Relaxed structures from a DFT study of these cases:
- the reaction In(NH2)2* + F* + NH3(g) → In(NH2)3* + HF(g) at a top In atom (originally bonded to 3 O and 3 F) on fluorinated bixbyite In2O3(111), with 3.4 F per nm²
- the reaction In(NH2)3* → In vacancy + In(NH2)3(g) at a top In atom (originally bonded to 3 O and 3 F) on fluorinated bixbyite In2O3(111), with 3.4 F per nm²
- the reaction In* + 3 F* → In vacancy + InF3(g) at a top In atom (originally bonded to 3 O and 3 F) on fluorinated bixbyite In2O3(111), with 3.4 F per nm²
- the reaction In* + 3 F* + 3 NH3(g) → In vacancy + In(NH2)3(g) + 3 HF(g) at a top In atom (originally bonded to 3 O and 3 F) on fluorinated bixbyite In2O3(111), with 3.4 F per nm²
- a top In atom (originally bonded to 3 O and 3 F) carrying 2 NH2 (the surface has 2 F fewer) on fluorinated bixbyite In2O3(111), with 3.4 F per nm²
- a top In atom (originally bonded to 3 O and 3 F) carrying 3 NH2 (the surface has 3 F fewer) on fluorinated bixbyite In2O3(111), with 3.4 F per nm²

They can include metastable forms and reference structures, such as a clean host or a free molecule. Learned potentials proposed many of the starting structures, and made any amorphous part.

A slab (9 F, 6 H, 48 In, 3 N and 66 O atoms), relaxed in r2SCAN+rVV10 with the first 43 atoms held:
132
Lattice="14.3236 0 0 -7.1618 12.4046 0 0 0 27.5" pbc="T T F"
F 4.151 0.143 6.001
F 12.12 3.526 6
F 5.206 8.733 6
F -0.077 6.39 6.285
F 1.662 9.144 6.285
F -1.592 9.274 6.285
O 3.451 6.006 6.653
O -3.689 6.41 6.653
O 0.23 12.391 6.653
O 8.844 3.03 6.839
O 5.36 3.228 6.839
O 7.274 6.145 6.839
O 10.521 0.148 6.889
O 2.026 3.216 6.889
O 8.93 9.039 6.889
In -1.907 5.341 7.19
In 3.485 8.084 7.189
In -1.586 11.382 7.19
In 3.672 1.929 7.34
In 7.034 1.99 7.258
In 10.812 2.217 7.339
In 9.079 5.097 7.258
In 5.366 5.315 7.258
In 6.993 8.256 7.339
In -0.003 8.269 7.433
In 1.715 5.209 7.535
In -3.512 8.311 7.535
In 1.789 11.287 7.535
In 0.351 2.24 7.654
In -5.401 10.977 7.653
In 5.042 11.591 7.654
O 1.878 0.639 7.798
O 12.827 1.309 7.797
O 6.772 10.455 7.797
O -0.246 4.362 8.107
O 3.502 10.012 8.106
O -3.265 10.432 8.107
O 5.278 0.785 8.201
O 11.001 4.179 8.202
O 5.2 7.438 8.201
O -1.668 7.31 8.318
O 1.661 7.307 8.317
O -0.001 10.191 8.318
O 7.326 2.245 9.33
O 5.44 4.935 9.33
O 8.712 5.223 9.33
O 10.564 1.841 9.546
O 3.471 2.332 9.546
O 7.442 8.229 9.546
O 1.939 4.878 9.708
O -3.911 8.283 9.708
O 1.963 11.646 9.708
O 0.298 2.026 9.84
O -5.56 11.13 9.84
O 5.254 11.651 9.84
In 2.043 0.858 10.186
In 5.444 1.302 10.191
In 12.554 1.341 10.187
In 10.469 4.064 10.191
In 5.565 7.036 10.191
In 6.88 10.203 10.187
In 0.017 4.137 10.313
In -3.591 10.318 10.312
In 3.566 10.352 10.312
In 7.159 4.134 10.363
In 8.776 1.203 10.483
In 3.812 4.2 10.482
In 1.789 6.922 10.473
In 8.889 7 10.483
In -2.065 7.391 10.472
In 0.268 10.494 10.473
O -0.298 6.243 10.784
O 1.899 9.026 10.784
O -1.609 9.537 10.784
O -1.939 3.433 10.864
O 5.154 9.011 10.864
O -3.223 12.364 10.864
O 6.892 0.063 11.144
O 10.818 5.938 11.144
O 3.767 6.401 11.143
O 5.595 3.05 11.381
O 8.88 3.322 11.381
O 7.003 6.031 11.381
O 1.69 0.86 12.344
O 12.729 1.035 12.343
O 7.058 10.508 12.344
O 9.176 0.825 12.48
O 0.211 3.903 12.542
O 3.285 4.042 12.48
O 9.016 7.535 12.481
O -3.89 10.267 12.542
O 3.671 10.637 12.542
O 1.479 6.967 12.809
O -1.871 7.637 12.809
O 0.384 10.203 12.809
In 3.619 0.001 12.979
In 12.509 3.135 12.98
In -0.356 6.031 12.966
In 2.112 9.082 12.966
In 5.35 9.267 12.979
In -1.765 9.694 12.966
In 7.365 0.005 13.335
In 3.482 6.02 13.335
In 10.632 6.377 13.335
In 14.321 -0.001 13.43
In 10.86 0.199 13.518
In 1.902 2.897 13.519
In 8.953 2.979 13.465
In 5.263 3.158 13.465
In 7.262 6.265 13.465
In 8.716 9.306 13.518
O -2.037 5.088 13.761
O 3.769 8.097 13.761
O -1.74 11.621 13.761
O 7.077 2.114 13.876
O 8.949 5.072 13.875
O 5.452 5.215 13.876
O 3.752 1.814 14.013
O 10.873 2.343 14.014
O 6.853 8.245 14.013
F 2.224 4.825 14.682
F -4.098 8.064 14.683
F 1.868 11.918 14.682
N 0.518 1.807 14.794
N -5.858 11.051 14.794
N 5.335 11.952 14.793
H -0.172 2.403 15.249
H 5.167 11.057 15.249
H -4.996 11.351 15.245
H 12.584 0.205 15.566
H 1.043 1.403 15.567
H 7.856 10.799 15.57

A slab (9 F, 6 H, 48 In, 3 N and 66 O atoms), relaxed in r2SCAN+rVV10 with the first 43 atoms held:
132
Lattice="14.3236 0 0 -7.1618 12.4046 0 0 0 27.5" pbc="T T F"
F 4.151 0.143 6.001
F 12.12 3.526 6
F 5.206 8.733 6
F -0.077 6.39 6.285
F 1.662 9.144 6.285
F -1.592 9.274 6.285
O 3.451 6.006 6.653
O -3.689 6.41 6.653
O 0.23 12.391 6.653
O 8.844 3.03 6.839
O 5.36 3.228 6.839
O 7.274 6.145 6.839
O 10.521 0.148 6.889
O 2.026 3.216 6.889
O 8.93 9.039 6.889
In -1.907 5.341 7.19
In 3.485 8.084 7.189
In -1.586 11.382 7.19
In 3.672 1.929 7.34
In 7.034 1.99 7.258
In 10.812 2.217 7.339
In 9.079 5.097 7.258
In 5.366 5.315 7.258
In 6.993 8.256 7.339
In -0.003 8.269 7.433
In 1.715 5.209 7.535
In -3.512 8.311 7.535
In 1.789 11.287 7.535
In 0.351 2.24 7.654
In -5.401 10.977 7.653
In 5.042 11.591 7.654
O 1.878 0.639 7.798
O 12.827 1.309 7.797
O 6.772 10.455 7.797
O -0.246 4.362 8.107
O 3.502 10.012 8.106
O -3.265 10.432 8.107
O 5.278 0.785 8.201
O 11.001 4.179 8.202
O 5.2 7.438 8.201
O -1.668 7.31 8.318
O 1.661 7.307 8.317
O -0.001 10.191 8.318
O 7.318 2.225 9.33
O 5.458 4.944 9.336
O 8.725 5.202 9.335
O 10.564 1.822 9.539
O 3.481 2.339 9.539
O 7.466 8.21 9.572
O 1.951 4.895 9.697
O -3.925 8.285 9.725
O 1.963 11.64 9.704
O 0.289 2.044 9.807
O -5.581 11.149 9.842
O 5.26 11.646 9.837
In 6.876 10.196 10.14
In 2.037 0.897 10.2
In 5.4 1.271 10.222
In 12.564 1.35 10.184
In 10.502 3.989 10.195
In 5.594 7.026 10.191
In -0.005 4.159 10.297
In -3.601 10.354 10.32
In 3.567 10.354 10.306
In 7.171 4.11 10.356
In 8.761 1.185 10.478
In 3.819 4.21 10.477
In 1.803 6.93 10.47
In 8.918 6.963 10.51
In -2.066 7.416 10.454
In 0.265 10.48 10.471
O -0.303 6.3 10.755
O 1.909 9.04 10.789
O 5.174 9.019 10.847
O -1.622 9.536 10.788
O -1.926 3.389 10.961
O -3.294 12.385 10.984
O 6.877 0.039 11.127
O 10.861 5.891 11.071
O 3.792 6.432 11.145
O 5.603 3.043 11.374
O 8.887 3.297 11.385
O 7.057 6.028 11.386
O 12.732 0.945 12.298
O 1.569 1.053 12.29
O 0.31 4.032 12.415
O 7.113 10.453 12.36
O 9.162 0.769 12.472
O 3.326 4.081 12.477
O -3.955 10.176 12.48
O 3.691 10.615 12.547
O 9.162 7.371 12.611
O 1.488 6.999 12.782
O 0.348 10.18 12.809
In -0.335 6.05 12.93
O -1.94 7.604 12.864
In 2.092 9.09 12.981
In 5.31 9.21 12.961
In -1.816 9.683 12.96
In -1.602 3.005 13.143
In 10.705 6.071 13.203
In -3.73 12.348 13.188
In 3.495 6.03 13.336
In 8.65 9.235 13.333
In 0.158 12.371 13.324
In 7.17 12.365 13.29
In 10.874 0.163 13.513
In 8.972 2.862 13.456
In 1.883 2.952 13.468
In 5.244 3.13 13.458
In 7.296 6.157 13.48
O -1.801 11.602 13.735
O -1.939 5.016 13.793
O 3.743 8.096 13.798
O 7.06 2.065 13.866
O 8.984 4.952 13.898
O 5.473 5.188 13.89
O 6.846 8.169 13.867
O 3.688 1.876 14.027
O 10.904 2.278 13.99
N -5.412 11.968 14.618
N 0.064 2.545 14.69
F 2.195 4.89 14.663
F 1.881 11.855 14.651
N 5.455 12.033 14.767
H 0.002 3.411 15.229
F -4.853 9.269 15.166
H -5.322 11.112 15.174
H 1.858 0.328 15.282
H 5.441 11.155 15.282
H 0.036 1.825 15.408
H 12.637 0.339 15.496

A molecule (6 H, 1 In and 3 N atoms), relaxed in r2SCAN+rVV10:
10
pbc="F F F"
In -0.023 -0.015 -0.007
N -1.071 0.373 1.697
H -0.672 0.002 2.549
H -1.288 1.347 1.863
N 0.901 -1.819 -0.208
H 1.609 -1.868 -0.929
H 1.305 -2.199 0.638
N -0.418 1.083 -1.677
H -0.625 2.06 -1.519
H 0.283 1.037 -2.405
